formula  symmetry  case  theory  remark  result
monoclinic ordered OsAsTe₀.₅Se₀.₅  P2₁  -  r2SCAN+rVV10  -  density 10.83 g cm⁻³; energy relative to competing phases 106 meV per atom; cohesion energy 4.91 eV per atom
monoclinic La₄W₆O₂₃F  Pc  -  DFT-HSE06  the magnetic order is undecided  largest site-resolved magnetic moment 0.33 μB; J_s 0.02 T; energy of the lowest non-ferromagnetic order relative to the ferromagnetic state 0.0 meV per magnetic atom
trigonal PtSn₄  P3₁21  interstitial hydrogen atom (Hᵢ)  DFT-r2SCAN  -  binding energy of an extra hydrogen atom to the host lattice -0.79 eV; lattice volume expansion due to a single hydrogen interstitial 1.6 Å³; change in total magnetization of the cell upon insertion of one H atom 0.00 μB
triclinic LiCa₂ICl₃F  P-1  -  r2SCAN+rVV10  -  formation energy per atom -2.65 eV per atom